MS-B86bl gives V$_6$IrAl (space group Pm$\bar{3}$) an E$_f$ of -0.37 eV per atom.